* hexagonal Hg1 Zn5 [P-62m]: GGA-PBEsol cell volume per atom 15.6 Å³/atom
* Co3Ni7 [Amm2]: GGA-PBEsol cell volume per atom 10.4 Å³/atom
* rhombohedral Hg2 Se3 Te2 Zn3 [R3m]: SevenNet-0 (machine-learned potential) cell volume per atom 28.7 Å³/atom
* cubic Co1 Mo7 [Im-3m]: GGA-PBEsol cell volume per atom 14.8 Å³/atom
* Cd4Pd2GaAl [P-6m2]: r²SCAN cell volume per atom 18.5 Å³/atom
* B2Al5As4P3 [R3m]: r²SCAN cell volume per atom 19.3 Å³/atom
* chalcopyrite BeGeN$_{2}$: HSE03 cell volume per atom 9.1 Å³/atom
* Cs3Cu2Cl3IBr [I-4m2]: GGA-PBEsol cell volume per atom 33.0 Å³/atom